| crystal | space group | method | extinction coefficient k of the film at 248 nm | Re(ñ) of the film at 248 nm |
|---|---|---|---|---|
| monoclinic Nb12WO33 | - | r2SCAN with the gap of HSE06, with independent particles | 0.58 | 3.01 |
| ordered NaIn0.75Al0.25Te2 | P-42m, #111 | r2SCAN+rVV10 with the gap of HSE06, with independent particles | 2.06 | 2.79 |
| ordered NaMg0.5Cd1.5AlTe4 | P1, #1 | r2SCAN with the gap of HSE06, with independent particles | 1.46 | 2.69 |
| Pt2ThSe4 | C2/m | r2SCAN+rVV10 with the gap of HSE06, with independent particles | 2.24 | 2.47 |
| Zr8N7 | C2/m, #12 | r2SCAN, with independent particles | 1.05 | 2.27 |
| Ca4PbTe5 | R-3m, #166 | r2SCAN+rVV10 with the gap of HSE06, with independent particles | 2.25 | 1.83 |
| BiAuO2 | Pnma | r2SCAN with the gap of HSE06, with independent particles | 1.30 | 2.73 |
| VW2B6 | R-3m | r2SCAN+rVV10, with independent particles | 1.91 | 2.61 |
| cubic BTO | - | r2SCAN with the gap of HSE06, with independent particles | 1.03 | 2.93 |
| iridium trioxide | R-3c, #167 | r2SCAN, with independent particles | 1.29 | 1.68 |
| Ta2NbN5 | Cmcm | r2SCAN with the gap of HSE06, with independent particles | 1.88 | 2.84 |
| CaLaAgSe2S | Pnma, #62 | r2SCAN with the gap of HSE06, with independent particles | 1.67 | 2.70 |
| Ag4Au3Cd4 | Immm, #71 | r2SCAN, with independent particles | 1.57 | 1.05 |
| ScHfIrPtSb2 | P3m1 | r2SCAN+rVV10 with the gap of HSE06, with independent particles | 2.04 | 2.89 |
| Hf2TiSnC2 | P63/mmc, #194 | r2SCAN, with independent particles | 2.44 | 2.33 |
| LaWB4 | Pbam, #55 | r2SCAN with the gap of HSE06, with independent particles | 2.23 | 2.74 |
| Pb2MgMoO6 | Fm-3m, #225 | r2SCAN+U with the gap of HSE06, with independent particles | 1.68 | 1.89 |
| alpha-SnO | P4/nmm | r2SCAN with the gap of HSE06, with independent particles | 1.68 | 2.58 |
| Li2ZnSnTe4 | I-4, #82 | r2SCAN+rVV10 with the gap of HSE06, with independent particles | 1.86 | 2.79 |
| LiTaN2 | I-42d, #122 | r2SCAN with the gap of HSE06, with independent particles | 0.86 | 3.12 |
| Cs4MgZn5Te8 | I222 | r2SCAN with the gap of HSE06, with independent particles | 1.59 | 2.79 |
| ordered Sn0.5Ge0.5O | P4mm, #99 | r2SCAN with the gap of HSE06, with independent particles | 1.60 | 2.64 |
| TlSbO2 | Cc, #9 | r2SCAN with the gap of HSE06, with independent particles | 1.34 | 2.58 |
| SrAg2SiSe4 | Ama2, #40 | r2SCAN with the gap of HSE06, with independent particles | 1.57 | 2.81 |
| Ba2TiNbO6 | Fm-3m, #225 | r2SCAN, with independent particles | 0.99 | 2.73 |
| Ta2Nb2C3S2 | R-3m, #166 | r2SCAN+D4, with independent particles | 1.93 | 2.80 |
| MgRuB4 | Pbam, #55 | r2SCAN, with independent particles | 2.26 | 2.42 |
| LiZr3TaN6 | Fdd2, #43 | r2SCAN with the gap of HSE06, with independent particles | 1.20 | 2.48 |
| Co17Al15 | P4/mmm, #123 | r2SCAN, with independent particles | 1.61 | 2.93 |
| CaLaAgSe3 | Pnma, #62 | r2SCAN with the gap of HSE06, with independent particles | 1.67 | 2.75 |
| Pt2ThS4 | I41/a | r2SCAN with the gap of HSE06, with independent particles | 1.46 | 2.82 |
| Pt2P2S3 | C2/c, #15 | r2SCAN with the gap of HSE06, with independent particles | 2.05 | 2.83 |